* BiCd2Ag3O6 (C2/m), biaxially strained by -2% in the (010) plane: LDA atomic volume 15.1 Å3/atom
* CrPbInF6 (P3): rVV10 atomic volume 15.1 Å3/atom